Simulation summary

Compound & System & Method & Remark & Cl-Si distance at the transition state (a bond that the reaction forms) [Å] & Si-Cl distance at the transition state (a bond that the reaction breaks) [Å] & Lower bound on the transition state's imaginary frequency [cm-1] & Zero-point correction to the transition-state energy (relative to the separated reactants) [eV] \\
\hline
Si(100)-(2×1), with one Cl on each dimer atom & reaction MoOCl4 → MoOCl4 (which only trades Cl with the surface, and is left with no bond to it), 1.18 nm² cell & r2SCAN+rVV10 & the saddle covers only part of the step & 2.54 & 2.20 & 81 & 0.00 \\